First-principles data

compound, symmetry, system, theory, remark, result, observed
Ga4Ru3, P-1, "substitutional mercury on the gallium site (6-fold site), under -0.5% of biaxial strain in the (100) plane, 1 in 20", r2SCAN, doubtful: it includes the strain energy of another functional's geometry, substitution energy 1.11 eV, -
2H-MoTe2, P63/mmc, "sheet, 3 layers", LDA, -, ionization energy 4.97 eV, "MoTe2 (P63/mmc): ionisation energy = 4.9 eV ((0001) face, photoemission)"
InGa2Se2S, Cm, "sheet, 1 layer", PBE+D3(BJ), -, calculated lowest direct band-gap energy E_dir 2.036 eV, -
(1 0 0) Pd2CaAs2 surface, I4/mmm, 4.3 Å film, PBEsol, -, surface energy γ 0.84 J/m², -
GeSi13, R3m, -, PBE, -, lattice parameter a 3.885 Å; c-axis lattice parameter 66.60 Å, -
MoSSe, P-6m2, "neutral Mo vacancy (next to 6 Se), 24-atom cell, from the pure elements", LDA, doubtful: it includes the strain energy of another functional's geometry, defect formation energy 5.30 eV, -
(11-20) ordered Na0.75Li0.25S surface, P-6m2, 10.8 Å film, PBEsol, -, surface energy γ 0.37 J/m², -
tetragonal BaNi2As2, I4/mmm, "P substituting for As, 25% P", PBE, -, density of states within about 0.4 eV of the Fermi energy 0.696 states/eV per atom, -
(0001) α-cobalt surface, -, 12.1 Å film, MEAM (force field), -, surface energy γ 2.10 J/m², "Co (β (HCP), P63/mmc): mean surface energy = 2.1 J/m²"
InAl7P3As2Sb3, Pm, -, PET-OMAD-S (machine-learned potential), -, Voigt–Reuss–Hill shear modulus 31.55 GPa; VRH-averaged elastic modulus E 81.02 GPa; highest phonon frequency at q = 0 for the cell used in the calculation 415.6 cm^-1; formation energy referenced to the Pm phases of In8P3As2Sb3 and Al8P3As2Sb3 10.49 meV atom⁻¹; ν_VRH 0.284; Vickers hardness H_V from an empirical formula 4.765 GPa, -
(1 1 0) B2 cobalt aluminide surface, Pm-3m, 12.0 Å film, PBE, -, density of states within about 0.2 eV of the Fermi energy 0.499 states/eV per atom, -
ordered Cd0.75Hg0.25S, Cm, -, PBEsol, -, hole effective mass m_h* harmonically averaged over directions 0.223 m0, -
Ga3In3S2Se4, Cm, -, PBEsol+D3(BJ), doubtful: it includes the strain energy of another functional's geometry, formation enthalpy -0.51 eV/atom, -
(0001) α-quartz germania surface, -, 5.8 Å film, r2SCAN, -, ionization energy 8.57 eV, -
(1 1 0) CuNiCo surface, I4mm, 3.5 Å film, PBE, -, WF 4.79 eV, -
Fe3Ge2, P-6m2, -, PBEsol, -, net spin moment 1.06 μB per atom, "Fe1.5Ge (alloy, Ni2In type, P63/mmc): saturation moment per atom = 0.84 μB"
MgZnO2, R-3m, "(10-10) surface, 5.2 Å film", LDA, -, EA 3.74 eV, -
3R-niobium disulfide, R3m, "sheet, 1 layer", PBE+D3(BJ), -, calculated band-gap energy 0.00 eV, "bulk NbS2 (phase not stated): band gap = 0 eV (a metal, no gap)"
Ni4As3Se5, R3, "substitutional palladium on the nickel site (next to 3 As and 3 Se), 1 in 8", PBE, doubtful: it includes the strain energy of another functional's geometry, substitution energy -0.09 eV, -
MnFeSe2, P-3m1, -, PBE, -, net spin moment 1.25 μB per atom, -
(10-10) NiRu surface, R-3m, 4.5 Å film, PBE, -, mean NN distance 2.469 Å; extent of the slab's atomic coordinates along the surface normal 3.503 Å; minimum interatomic distance 2.399 Å, -
NaLaAg2Zn2, Cm, "(010) surface, 4.7 Å film", PBEsol, -, density of states within about 0.2 eV of the Fermi energy 0.649 states/eV per atom, -
Pb3O4, P42/mbc, -, r2SCAN, -, hole effective mass m_h* harmonically averaged over directions 1.172 m0, -
MoP2, C2/m, "(100) surface, 7.4 Å film", PBEsol, -, surface energy γ 1.74 J/m², -